SrCu2Zn3 (Cmcm)
functional: r2SCAN
signed spin polarisation of the current (majority +, minority −): 0.00 %
lowest plasma frequency ωp along any direction: 4.20 eV
largest principal value of the plasma frequency tensor: 4.93 eV
product of bulk resistivity and electron mean free path: 15.6 10⁻¹⁶ Ω m²
best-axis ρλ product: 13.1 10⁻¹⁶ Ω m²
ρ0λ along the worst transport axis: 18.8 10⁻¹⁶ Ω m²

CaMg3O4 (Cmmm)
functional: r2SCAN0
atomic volume: 10.3 Å3/atom